Simulation summary

With DFT (LDA), we obtain for BiSbTe3 [C2/m, no. 12] (ordered C2/m structure with 67% unlike-atom pairs) (remark: doubtful: it includes the strain energy of another functional's geometry) a relative energy vs. the C2/m ordering with 56% heteroatomic pairs of 1.001 meV/atom.
Calculations on BiSbSeTe2 [Cm, no. 8] with PET-OMAD-S+D3(BJ) (machine-learned potential) yield a relative energy vs. the C2/m ordering with 56% heteroatomic pairs of 0.931 meV/atom.
With PBE+D3(BJ), we obtain for Sn3S2Se4 [C2/m, no. 12] (ordered C2/m structure with 33% unlike-atom pairs) a relative energy vs. the C2/m ordering with 56% heteroatomic pairs of -0.751 meV/atom.